Computed values

| Formula | Space group | System | Method | Remark | Result |
|---|---|---|---|---|---|
| PdCo$_3$(100) surface | Imm2, orthorhombic | slab thickness = 3.9 Å | DFT-PBEsol | - | density of states within about 0.2 eV of the Fermi level 1.169 states/eV per atom; spin polarisation near the Fermi level -71.56 %; largest spin moment on one atom 1.996 μB |
| BiInIr(110) surface | F$\bar{4}$3m, cubic | slab thickness = 4.6 Å | DFT (LDA) | - | density of states within about 0.2 eV of the Fermi level 0.619 states/eV per atom |
| In | I4/mmm | (001) surface, 4.6 Å film | DFT-PBEsol | doubtful | density of states within about 0.2 eV of the Fermi level 0.810 states/eV per atom |
| NbTaAsP(010) surface | Imm2, orthorhombic | slab thickness = 5.1 Å | DFT-PBEsol | - | density of states within about 0.2 eV of the Fermi level 0.965 states/eV per atom |